At the RPBE//rev-vdW-DF2 level, the reaction Rh(acac)(cod)* → Rh(acac)* + cod* on Rh(211) precovered with 11.2 H per nm² (1.78 nm² cell, acac: acetylacetonate, cod: 1,5-cyclooctadiene) (remark: a lower path may have been missed; only an estimate, as no saddle converged; the reactant is unbound in this method, so this means little) shows a forward barrier Ea,fwd, referenced to the adsorbed reactant of 0.52 eV.